Computed values

With PBEsol, we obtain for AuPtSn8 (No. 5) a density of states within about 0.4 eV of the Fermi level of 0.405 states/eV per atom.
Calculations on the alpha′-CoFe(110) surface (5.9 Å film) with PBE yield a magnetic moment of 2.21 μB per atom.
With rev-vdW-DF2, we obtain for the point defect H_i^{0} in B2NbTi (No. 38) (28-atom cell) (remark: doubtful: the average over energy may be far from the value at the Fermi level itself, and can even change the other way) a density of states within about 0.4 eV of the Fermi level of 0.376 states/eV per atom.
Calculations on the CaC2-type barium peroxide(110) surface (10.7 Å film) with PBEsol yield a computed band gap of 2.30 eV.
With r2SCAN+D3(BJ), we obtain for a two-dimensional structure of cadmium chloride (CdCl2) (No. 115) (2 layers) an electron affinity of 4.37 eV.
With PBE, we obtain for the C3HfTa2(110) surface (No. 139) (6.7 Å film) (remark: doubtful: it includes the strain energy of another functional's geometry) a surface energy of 1.54 J/m².
With PBEsol, we obtain for a sheet of Sn3Ge3H2 (with Cl for the outermost H) a work function of 5.89 eV.
Calculations on CdZnO2 (R-3m) with PBEsol (remark: doubtful: the average over energy may be far from the value at the Fermi level itself, and can even change the other way) yield a density of states within about 0.4 eV of the Fermi level of 0.023 states/eV per atom.